Calculated properties

DFT-LDA predicts that A15 GeTa3 in Pm-3n, #223 has a formation enthalpy of -0.2 eV atom⁻¹.

PW91 predicts that ordered LiTa0.5Nb0.5PCl in P-6m2, #187 (remark: doubtful: it includes the strain energy of another functional's geometry) has a formation enthalpy of -0.6 eV atom⁻¹.

SevenNet-l3i5 (machine-learned potential) predicts that C2CrTa in R-3m, #166 has a formation enthalpy of -0.2 eV atom⁻¹.

GGA-PBE gives InNi2Pr2 in P4/mbm, #127 a formation enthalpy of -0.4 eV atom⁻¹.

MACE-MPA-0 (machine-learned potential) gives Cd3Hf2O9Sn in P3m1, #156 a formation enthalpy of -2.1 eV atom⁻¹.

DFT-LDA gives YScN2 in P4/mmm a formation enthalpy of -2.2 eV atom⁻¹.

BLYP gives RuCo2PtSi4 in R-3m (remark: doubtful: it includes the strain energy of another functional's geometry) a formation enthalpy of 0.0 eV atom⁻¹.

SevenNet-0 (machine-learned potential) predicts that ordered NbAs0.75P0.25 in P1, #1 (P1 order with 44% unlike pairs) has a formation enthalpy of -0.7 eV atom⁻¹.

PET-OMat-S (machine-learned potential) predicts that FeMnPt in Cm, #8 (remark: doubtful) has a formation enthalpy of 0.0 eV atom⁻¹.

GGA-PBE gives Al5Nb in P6322, #182 a formation enthalpy of -0.2 eV atom⁻¹.

GGA-PBE gives TaVN2 in P-6 a formation enthalpy of -1.1 eV atom⁻¹.

GGA-PBEsol predicts that AlBIn4P6 in P3m1, #156 has a formation enthalpy of -0.1 eV atom⁻¹.

PBEsol+D3(BJ) predicts that Ag3BiO3 in R3c, #161 (remark: doubtful: it includes the strain energy of another functional's geometry) has a formation enthalpy of -0.4 eV atom⁻¹.

DFT-LDA predicts that C2Mn7V in P4/mmm, #123 (remark: doubtful) has a formation enthalpy of 0.0 eV atom⁻¹.

PET-MAD-S 1.6 (machine-learned potential) gives Sc5GaN6 in C2/m a formation enthalpy of -1.9 eV atom⁻¹.

r²SCAN predicts that AlGa2In3Sb6 in P3m1, #156 (P3m1 order with 12% unlike pairs) (remark: doubtful: it includes the strain energy of another functional's geometry) has a formation enthalpy of -0.2 eV atom⁻¹.

GGA-PBE gives Sr2ZrPbO6 in Pmm2 (remark: doubtful: it includes the strain energy of another functional's geometry) a formation enthalpy of -2.4 eV atom⁻¹.

WC gives MoN2Zr in P-6m2, #187 a formation enthalpy of -1.3 eV atom⁻¹.

r²SCAN predicts that GeHfO7Y2 in Cm, #8 has a formation enthalpy of -3.2 eV atom⁻¹.

rev-vdW-DF2 gives In2GaBAs4 in I-4 a formation enthalpy of -0.1 eV atom⁻¹.

GGA-PBEsol predicts that Sr2TiBiO6 in P4/mmm has a formation enthalpy of -2.5 eV atom⁻¹.

PET-OMat-S (machine-learned potential) predicts that Cr2Ge6Mo in C222, #21 has a formation enthalpy of 0.1 eV atom⁻¹.

PBE+U gives FeNi4O16W3 in C2, #5 a formation enthalpy of -1.7 eV atom⁻¹.

GGA-PBE gives BaPbZr2O6 in Cmcm a formation enthalpy of -2.9 eV atom⁻¹.